Calculated properties

Calculations on a Zn atom (bonded to 4 O; 3.08 Å from the defect) at interstitial H (charge -1; as H on metal; nearest metals Zn at 1.7 Å, Ga at 1.7 Å, Zn at 2.5 Å, Zn at 2.9 Å and Zn at 3.1 Å) in In-Ga-Zn oxide (amorphous, 1:3:6 metal atomic ratio) with r2SCAN meta-GGA (remark: not checked against measurements; a learned potential made the glass; usually not the lowest form at this charge; without the cell's charged background, about 0.2 eV higher per unit of positive charge; with the core hole its sign may differ) yield an initial-state Zn 1s core-level binding energy shift relative to the Zn average in the defect-free film of -0.40 eV and a Zn 1s binding energy shift in the initial-state approximation, relative to the same atom without the defect of -0.07 eV.

Calculations on the reaction 2 Cu(hfac)(cod)(g) → Cu(s) + Cu(hfac)2(g) + 2 cod(g) (cod: 1,5-cyclooctadiene, hfac: hexafluoroacetylacetonate) with optB88-vdW//rev-vdW-DF2 (remark: this method missed its lab check, putting depositions too far uphill) yield an E_elec(products) − E_elec(reactants) of 1.07 eV, a free energy change of the reaction at 200 °C, 1 bar of each gas of 0.25 eV, a free energy change of the reaction at 300 °C, 1 bar of each gas of 0.09 eV and a free energy change of the reaction at 400 °C, 1 bar of each gas of -0.07 eV.

Calculations on a Si atom (bonded to 1 F at 1.57 Å and 3 O at 1.59 to 1.61 Å; bonded to the added F; 3.7 Å into the amorphous SiO2 from the interface) at an O vacancy with added 2 F (charge 0; 5.3 Å into the amorphous SiO2 from the interface) in a stack of amorphous SiO₂ on an amorphous InGaZnO₄ substrate (structural model 2) with r2SCAN ΔSCF on HSE06 geometries (remark: atoms' shifts narrowly missed their lab check; one small model of the interface; the frozen core made Si's shifts 12% too large in test molecules) yield a core-level shift (CLS) of Si 2p from its mean binding energy inside the pristine (defect-free) amorphous SiO₂ of 0.11 eV.

Calculations on the cleavage of the Al–O bond by aqueous HF₂⁻ in the AlCl₂(H₂O)-OAl(OH)₂(H₂O) cluster model of Al₂O₃ (with 3 extra explicit water molecules and 1 M etchant, route where the new group first attaches to the metal) with ωB97M-V/SMD//B3LYP-D4 (remark: this method missed its lab check; the metal has fewer neighbors than in many solids, so may react far more easily than its film; the metal may hold too few waters; ωB97M-V's barriers on metals are below measured ones; forms with a further bridge, which can be much lower, were left out) yield an in vacuo electronic energy contribution to the free energy of activation at 25 °C of -14.1 kJ/mol, a solvation part of ΔG_act (continuum model, T = 25 °C) of 66.8 kJ/mol, a ZPE contribution to ΔG‡ at 25 °C of -11.1 kJ/mol, a thermal enthalpy part of the Gibbs energy barrier at 25 °C of 1.7 kJ/mol and an activation entropy term −TΔS‡ at 25 °C of -6.4 kJ/mol.

With r2SCAN meta-GGA, we obtain for In on C's site in C in Fd-3m (net spin 2 μB at charge +1 and 1 μB at charge 0) (remark: such values missed their lab check) a FWHM at 0 K of the luminescence from electron capture by a centre of charge +1 of 0.12 eV.

With binary-encounter-Bethe (BEB) theory on Hartree-Fock orbitals with an ωB97M-V threshold, we obtain for gaseous NiI2 (name: nickel diiodide) (remark: not checked against measurements) an electron-impact TICS at 10 eV of 0.0168 Å² and an electron-impact TICS at 12 eV of 1.19 Å².

With r2SCAN+rVV10//rev-vdW-DF2, we obtain for H loss from adsorbed NH₃ to give NH₂* and H* on Ir(111) after preadsorption of 1.2 C5H5 per nm² (1.61 nm² surface supercell) (remark: the same calculation in rev-vdW-DF2 missed its lab check on clean surfaces' barriers; the clean surface's cell may differ in width) a transition-state destabilisation relative to the clean surface, both energies referenced to the gas (positive = less stable) of 0.20 eV.

Calculations on adsorbed CH₃OH splitting into adsorbed CH₃ and OH on Rh(111) predosed with 1.9 (Cp) per nm² (1.57 nm² surface supercell) with r2SCAN+rVV10//rev-vdW-DF2 (remark: the same calculation in rev-vdW-DF2 missed its lab check on clean surfaces' barriers; a lower path, on which other bonds change too, may exist; the slab's lower magnetic state isn't used; it binds differently on the clean surface; the clean surface's cell may differ in width) yield a transition-state destabilisation relative to the clean surface, both energies referenced to the gas (positive = less stable) of 0.29 eV.

With HISS, we obtain for Be on Ga's site next to Sc on Ga's site in wurtzite GaN in P63mc (net spin 1 μB at charge 0 and 0 μB at charge -1) (remark: such barriers missed their lab check, and real ones can be far lower) a classical barrier for electron capture at charge state 0 (configuration-coordinate diagram) of 1.94 eV.

With HSE06 hybrid DFT, we obtain for a Ga vacancy near the interface of pseudomorphic Al0.5Ga0.5N on GaN(0001) (4.2 Å into the GaN from interface 2, the N face, (000-1), of GaN against Al0.5Ga0.5N, at a site bonded to 4 N) (remark: one site in one model; this method missed its lab check) an energy of the -1/-2 transition level relative to the valence-band edge of Al₀.₅Ga₀.₅N of 2.09 eV, an EC − Et (-1/-2, Al₀.₅Ga₀.₅N) of 2.06 eV, an energy of the -2/-3 transition level relative to the valence-band edge of GaN of 2.24 eV, an EC − Et (-2/-3, GaN) of 0.97 eV, an energy of the -2/-3 transition level relative to the valence-band edge of Al₀.₅Ga₀.₅N of 2.50 eV and an EC − Et (-2/-3, Al₀.₅Ga₀.₅N) of 1.64 eV.

Calculations on single Y atom on bicrystalline freestanding monolayer h-BN, 21.8° tilt boundary, 5-7 ring structure with N-N bonds with rev-vdW-DF2 on r2SCAN+rVV10 geometries (remark: the same calculation in r2SCAN+rVV10 missed its lab check) yield an adsorption energy at the most stable site, relative to the isolated atom (positive = bound) of 3.72 eV and an energy of the most strongly bound site measured from the adatom state on the pristine sheet of -3.14 eV.

Calculations on neutral aqueous hydrolysis of Ge(SiH₃)(OH)₂–SiH₃ (a cluster mimicking SiGe) at the Ge–Si bond (+2 explicit H2O, pure H2O, direct, no adduct) with LC-ωPBE-D3(BJ)/SMD//B3LYP-D4 (remark: this method missed its lab check; in ωB97M-V/SMD it lies below a neighboring minimum, so is no barrier from that side) yield a ΔG(separated reactants → TS2) at 25 °C with 2 H transfers in TS2 of 160.7 kJ/mol.

With r2SCAN meta-GGA, we obtain for a Ga atom (bonded to 4 O; 3.67 Å from the defect) at an O vacancy holding one H (charge +1; as H on metal; the missing O was bonded to 1 In and 2 Ga; nearest metals Ga at 1.6 Å, Ga at 2.0 Å, In at 2.5 Å, Ga at 3.3 Å and Ga at 3.6 Å) in amorphous In-Ga oxide (In:Ga = 1:5) (remark: such values missed their lab check; a learned potential made the glass) a ⁷¹Ga NMR quadrupolar coupling parameter C_Q of 22.4 MHz and an asymmetry parameter η of the electric field gradient tensor of 0.58.

Calculations on the reaction Zr* + 4 F* + NMe3(g) → ZrF4(NMe3)(g) at the added Zr atom (originally bonded to 6 F) on β-ZrF₄(100) + 1 ZrF₄ unit (surface unit cell of 1.54 nm²) with HSE06-D3(BJ)//r2SCAN+rVV10 (remark: not checked against measurements) yield an overall ΔE per removed atom of 0.52 eV.

With DD-PBE0 on HSE06 geometries, we obtain for S on O's site next to Ti on Hf's site in monoclinic HfO2 in P21/c (charge -2, spin 1, on the O site with 3 Hf at a mean 2.08 Å, about C1 symmetry, nucleus: S with 1 Ti at 2.33 Å and 3 Hf at 2.36 to 3.07 Å, part of the defect, 2.33 Å from the atom with the most spin) (remark: the isotropic part lacks core polarization) an isotropic hyperfine parameter a for ³³S of -5.83 MHz and a ³³S anisotropic hf interaction constant b (A_parallel = a_iso + 2b) of 0.25 MHz.

Calculations on the reaction Hf(NH3)I4* → Hf(NH2)I4* + H* on Hf/N-terminated HfN(100) with rev-vdW-DF2 (remark: this method missed its lab check; a much lower path may exist) yield an energy barrier for the surface reaction from the adsorbed initial state of 1.71 eV.